Calculated properties

We ran r2SCAN+rVV10 on Rb$_2$Te$_3$ (Cmc2$_1$, orthorhombic) (elements: metals) and found that its energy of the cheapest swap of two unlike atoms is 1.44 eV.
We ran r2SCANh on Li11AuZr4Nb4Te8O48 (P1) and found that its theoretical band gap is 2.4 eV.
We ran DFT-r2SCAN on Sc6HfNb5O24 (P-1) and found that its volume is 12 Å³/atom.
We ran DFT-PBEsol on Mo$_3$Sb(310) surface (Pm$\bar{3}$n, cubic) and found that its work function is 4.3 eV.
When BeZnSi$_2$P$_4$ (Pc, monoclinic) is calculated with DFT-HSE06, the volume is 18 Å³/atom.
When the (111) surface of Ti2RuIr (P4/mmm) is calculated with DFT-r2SCAN, the surface energy is 2.0 J/m2.
We ran r2SCAN+rVV10 on MgCd$_2$Te$_3$ (Cmc2$_1$, orthorhombic) and found that its theoretical band gap is 1.9 eV.
When magnesium aluminate spinel (ion: Li, by: interstitial, directions: 1) is calculated with r2SCAN (on a learned potential's structures, which DFT didn't relax again where its forces were small, with any size correction from that potential's own relaxations), the migration barrier for interstitial Li along the easiest path is 0.72 eV.